First-principles data

[DFT-HSE06] P vacancy near the interface between Al2O3 and In-terminated InP(001), 1.9 Å into the InP from interface 2, the lower cation-terminated (001) face of InP against Al2O3, at a site bonded to 4 In (remark: one site in one model; one charge is only metastable; the defect moves or rebonds away from this site; includes a wider rearrangement of the stack; this method missed its lab check): trap energy ET − Ev in InP band-edge reference, vertical transition 0 → +1 = 1.39 eV, E_relax after vertical transition (0 → +1) = 0.32 eV, configuration coordinate displacement ΔQ for the +1/0 transition = 3.2 amu^½ Å